Computed values

crystal; space group; case; theory; remark; highest optical phonon frequency at Γ [cm^-1]
L12 Ir₃V; -; at 9 GPa; HSE06; without LO-TO splitting; 204
Zn4SSe3; P-4m2; -; PET-OMAD-S (machine-learned potential); without LO-TO splitting; 295
CdI2-type vanadium diiodide; -; -3% uniaxial strain parallel to [11̄00]; r2SCAN+D3(BJ); without LO-TO splitting; 213
B1 titanium carbide; -; +0.75% uniaxial strain parallel to [001]; PET-MAD-S 1.6 (machine-learned potential); without LO-TO splitting; 472
CoInIrLu; F4̄3m, #216; -; HSE06; without LO-TO splitting; 188
CHfN₃Zr₃; Pm3̄m, #221; -; PBEsol; without LO-TO splitting; 556
ClO₃ScSr₂; P4/nmm, #129; +3% [110] uniaxial strain, lateral dimensions fixed; PBEsol; without LO-TO splitting; 649
AlPS₄ (aluminum thiophosphate); I4̄, #82; -; rev-vdW-DF2; without LO-TO splitting; 523
ordered Ba₀.₅Sr₀.₅O₂; Cmmm, #65; (100) in-plane biaxial strain of -1%; LDA; without LO-TO splitting; 966
PtTa; R3̄m, #166; -; EAM (force field); without LO-TO splitting; 144
MoNb₂Pd; P4/mmm, #123; -; HSE06; without LO-TO splitting; 256
BaCdPtSn₂; Imm2, #44; -; MACE-MPA-0 (machine-learned potential); without LO-TO splitting; 158